Simulation summary

At the DFT-PBEsol level, NdPt2Si2 [I4/mmm] shows a magnetic moment of 0.68 μB per atom.

According to DFT-r2SCAN, GaAl6P7 [Cm] (-3% (010) biaxial strain) has an electron effective mass of 0.33 electron masses.

According to DFT-PBEsol, B2 CaPd has a volume of 20.9 Å³ per atom.

At the PET-OMat-S+D3(BJ) (machine-learned potential) level, Zn5S3SeTe [Imm2] shows a volume of 21.7 Å³ per atom.

At the DFT (LDA) level, CdPbSe2 [P4mm] (under 1 GPa) shows a density of states within about 0.2 eV of the Fermi level of 0.180 states/eV per atom and a mean Fermi velocity of 5.595 10⁵ m/s.

At the DFT-r2SCAN level, ScInN2 [P4/mmm] (uniaxially strained by +0.5% along [110]) shows a calculated band gap of 0.97 eV.

According to DFT-r2SCAN, Cs2ClBr [P4/mmm] (+3.6% biaxial strain in the (001) plane) has a lowest optical phonon at the zone centre (negative if imaginary) of 31.65 cm⁻¹.

At the AM05 level, MnZnO3 [R32] (+3% biaxial strain in the (0001) plane) shows a magnetic moment of 0.00 μB per atom.

According to PBE+U, SrNiCO4 [Ccc2] has a lattice constant a of 9.298 Å, a lattice constant b of 13.66 Å and a lattice constant c of 6.640 Å.

At the TPSS level, RbHgCl3 [Pm-3m] (on the lattice of KHgCl3) shows a density of states within about 0.2 eV of the Fermi level of 0.060 states/eV per atom.

According to DFT-PBE, PbSrSn2O6 [Pmm2] has a bulk modulus of 124 GPa.

According to DFT-PBEsol, CrTaS4 [Cmmm] (uniaxially strained by -0.75% along [010]) has a magnetic moment of 0.44 μB per atom.